Calculated properties

| Formula | Case | Functional | Remark | Isotropic hyperfine coupling constant of ¹⁷⁷Hf [MHz] | Dipolar ¹⁷⁷Hf hyperfine coupling constant T (A∥ = a_iso + 2T) [MHz] |
|---|---|---|---|---|---|
| monoclinic HfO2 | indium replacing hafnium paired with tin replacing hafnium, charge 0, spin 1/2, about C1 symmetry, nucleus: Hf with 7 O at 2.04 to 2.22 Å, 2.22 Å from the atom with the most spin | DD-PBE0 on HSE06 geometries | a lower, rearranged state exists; the isotropic part lacks core polarization | -14.8 | -0.69 |